Simulation summary

According to r2SCAN+rVV10//rev-vdW-DF2, an adlayer of MoCp on Mo/N-terminated β-Mo2N(001) (1.08 nm² cell) (remark: not checked against measurements; a forced packing, past saturation) has an E_f per adsorbate at 5.6 nm⁻² (average, referenced to Mo(s), CH4(g) and H2(g)) of 6.54 eV.
At the RPBE//rev-vdW-DF2 level, an adlayer of OH on Si-terminated tetragonal MoSi2(112) (1.24 nm² cell) (remark: not checked against measurements; the surface itself rearranges) shows a mean formation energy per adsorbate at 6.5 per nm², against H2O(g) and H2(g) of -0.87 eV, a mean formation energy per adsorbate at 9.7 per nm², against H2O(g) and H2(g) of -0.69 eV, a mean formation energy per adsorbate at 11.3 per nm², against H2O(g) and H2(g) of -0.63 eV and a mean formation energy per adsorbate at 12.9 per nm², against H2O(g) and H2(g) of -0.59 eV.
At the RPBE//rev-vdW-DF2 level, an atomic O adlayer on the Ni/Si-terminated NiSi(010) surface (b < a < c) (simulation cell of 1.16 nm² in the surface plane) (remark: not checked against measurements; the surface itself rearranges) shows a mean formation energy per adsorbate at 6.9 per nm², against O2(g) of -3.16 eV, a mean formation energy per adsorbate at 10.4 per nm², against O2(g) of -3.10 eV, a mean formation energy per adsorbate at 11.3 per nm², against O2(g) of -3.03 eV, a mean formation energy per adsorbate at 12.1 per nm², against O2(g) of -2.96 eV and a mean formation energy per adsorbate at 13.9 per nm², against O2(g) of -2.86 eV.
At the rev-vdW-DF2 level, an adlayer of CH3O on the Si termination of NiSi2(111) (simulation cell of 1.15 nm² in the surface plane) (remark: not checked against measurements; the surface itself rearranges) shows an adlayer formation energy per adsorbate at 8.7 nm⁻², from CH4(g), H2O(g) and H2(g) of 0.18 eV and an adlayer formation energy per adsorbate at 9.5 nm⁻², from CH4(g), H2O(g) and H2(g) of 0.29 eV.
At the RPBE//rev-vdW-DF2 level, an adlayer of N(CH3)2 on Si-terminated NbSi2(10-12) (1.53 nm² cell) (remark: not checked against measurements; the surface itself rearranges) shows an adlayer formation energy per adsorbate at 4.6 nm⁻², from CH4(g), NH3(g) and H2(g) of 2.36 eV, an adlayer formation energy per adsorbate at 5.2 nm⁻², from CH4(g), NH3(g) and H2(g) of 2.61 eV and an adlayer formation energy per adsorbate at 5.9 nm⁻², from CH4(g), NH3(g) and H2(g) of 2.89 eV.
At the optB88-vdW//rev-vdW-DF2 level, an adlayer of Cp on Al/Ni-terminated NiAl(110) (1.64 nm² cell) (remark: not checked against measurements; at best metastable in rev-vdW-DF2) shows a mean formation energy per adsorbate at 4.9 per nm², against CH4(g) and H2(g) of 6.05 eV.
At the r2SCAN+rVV10//rev-vdW-DF2 level, an atomic C adlayer on the Si/Ti-terminated C54-TiSi2(131) surface (a < b < c) (simulation cell of 1.11 nm² in the surface plane) (remark: not checked against measurements; the surface itself rearranges; may be far too high, as forms that rebuild the surface were set aside) shows a mean formation energy per adsorbate at 10.0 per nm², against CH4(g) and H2(g) of 2.07 eV.
According to r2SCAN+rVV10//rev-vdW-DF2, CH2CHCH2 adlayer on Si-terminated MnP-type RhSi(011) (b < a < c) (simulation cell of 1.58 nm² in the surface plane) (remark: not checked against measurements; a forced packing, past saturation) has a mean formation energy per adsorbate at 8.2 per nm², against CH4(g) and H2(g) of 3.85 eV.
At the rev-vdW-DF2 level, an adlayer of CH3CH(CH3)O on Al-terminated Al3Ti(110) (1.4 nm² cell) (remark: not checked against measurements; the surface itself rearranges; at best metastable in rev-vdW-DF2; may be far too high, as forms that rebuild the surface were set aside) shows an adlayer formation energy per adsorbate at 7.1 nm⁻², from CH4(g), H2O(g) and H2(g) of 1.74 eV.
At the r2SCAN+rVV10//rev-vdW-DF2 level, CHC overlayer on IrAl(110) with both Al and Ir exposed (simulation cell of 1.02 nm² in the surface plane) (remark: not checked against measurements) shows a mean formation energy per adsorbate at 6.8 per nm², against CH4(g) and H2(g) of 3.59 eV, a mean formation energy per adsorbate at 7.8 per nm², against CH4(g) and H2(g) of 3.73 eV, a mean formation energy per adsorbate at 8.8 per nm², against CH4(g) and H2(g) of 3.95 eV and a mean formation energy per adsorbate at 9.8 per nm², against CH4(g) and H2(g) of 4.08 eV.
At the RPBE//rev-vdW-DF2 level, an adlayer of CH3CH(CH2)CH3 on Al-terminated γ-TiAl(110) (1.37 nm² cell) (remark: not checked against measurements; the surface itself rearranges) shows a mean formation energy per adsorbate at 1.5 per nm², against CH4(g) and H2(g) of 3.55 eV, a mean formation energy per adsorbate at 2.2 per nm², against CH4(g) and H2(g) of 3.48 eV, a mean formation energy per adsorbate at 2.9 per nm², against CH4(g) and H2(g) of 3.53 eV, a mean formation energy per adsorbate at 3.7 per nm², against CH4(g) and H2(g) of 3.56 eV, a mean formation energy per adsorbate at 4.4 per nm², against CH4(g) and H2(g) of 3.75 eV and a mean formation energy per adsorbate at 5.1 per nm², against CH4(g) and H2(g) of 4.03 eV.
At the r2SCAN+rVV10//rev-vdW-DF2 level, an adlayer of atomic Al on Co(0001) (0.85 nm² cell) (remark: not checked against measurements) shows an E_f per adsorbate at 1.2 nm⁻² (average, referenced to bulk Al) of 0.01 eV.
At the rev-vdW-DF2 level, O-covered TaSi2(10-12) surface with Si termination (atomic O adlayer) (simulation cell of 1.53 nm² in the surface plane) (remark: not checked against measurements; the surface itself rearranges; may be far too high, as forms that rebuild the surface were set aside) shows a mean formation energy per adsorbate at 19.6 per nm², against O2(g) of -3.68 eV.
At the rev-vdW-DF2 level, C2H5(ads) on Ru(10-11) (simulation cell of 0.93 nm² in the surface plane) shows a mean formation energy per adsorbate at 1.1 per nm², against CH4(g) and H2(g) of 0.52 eV, a mean formation energy per adsorbate at 2.2 per nm², against CH4(g) and H2(g) of 0.56 eV, a mean formation energy per adsorbate at 3.2 per nm², against CH4(g) and H2(g) of 0.60 eV, a mean formation energy per adsorbate at 4.3 per nm², against CH4(g) and H2(g) of 0.68 eV, a mean formation energy per adsorbate at 5.4 per nm², against CH4(g) and H2(g) of 0.82 eV and a mean formation energy per adsorbate at 6.5 per nm², against CH4(g) and H2(g) of 0.96 eV.
At the r2SCAN+rVV10//rev-vdW-DF2 level, OH(ads) on Mo(321) (simulation cell of 1.11 nm² in the surface plane) shows a mean formation energy per adsorbate at 12.6 per nm², against H2O(g) and H2(g) of -1.52 eV and a mean formation energy per adsorbate at 14.4 per nm², against H2O(g) and H2(g) of -1.47 eV.
According to r2SCAN+rVV10//rev-vdW-DF2, Cl adatom overlayer on Ni(111) (simulation cell of 0.85 nm² in the surface plane) (remark: not checked against measurements) has a mean formation energy per adsorbate at 1.2 per nm², against Cl2(g) of -2.65 eV, a mean formation energy per adsorbate at 3.5 per nm², against Cl2(g) of -2.67 eV, a mean formation energy per adsorbate at 4.7 per nm², against Cl2(g) of -2.69 eV, a mean formation energy per adsorbate at 5.9 per nm², against Cl2(g) of -2.58 eV, a mean formation energy per adsorbate at 7.1 per nm², against Cl2(g) of -2.47 eV and a mean formation energy per adsorbate at 8.3 per nm², against Cl2(g) of -2.39 eV.